Computed values

[r²SCAN] O₅SiSr₃(001) [#130], terminated by half a layer of Sr, with O beneath, from the bulk band edges: electron affinity = -2.5 eV
[r²SCAN] Ag2Cu(NO3)4 [P-1], (100) surface, ending in half a plane of O over NO (out of NO3) and O, from the bulk band edges: electron affinity = 5.9 eV
[HSE] Ba₃CaO₆Pd(101̄1) [#167], O-terminated, with BaCa beneath, from the bulk band edges: electron affinity = 0.9 eV
[r²SCAN] BiMg₂MnO₆(21̄1̄3) [#146], Bi-terminated, with 2 O beneath, from the bulk band edges: electron affinity = 4.0 eV